Simulation summary

bare Cu(111), reaction RuCpEt(CO)2 → Ru(C5H5)Et(CO)* + CO* (RuCpEt(CO)2 = dicarbonyl(cyclopentadienyl)(ethyl)ruthenium) at a full inhibitor layer of butanethiol (bound by BuSH → C4H9S* + ½ H2; 6.1 per nm²), 1.48 nm² cell, gas at 10 Pa; transition-state theory on r2SCAN+rVV10 (remark: not checked against measurements; a surface atom is drawn up, over an unknown barrier; from a constrained structure, not a true saddle; its electronic state is in doubt; with estimated vibrations); activation energy of the reaction from the adsorbed state, from the local Arrhenius slope at 250 °C 3.95 eV; log10 of the prefactor of the reaction from the adsorbed state in s⁻¹ at 250 °C 12.2; log10 k_fwd (k_fwd in s⁻¹, adsorbed reactant) at 250 °C -25.8; log10 of the probability of reaction per gas-surface collision at 250 °C -41.1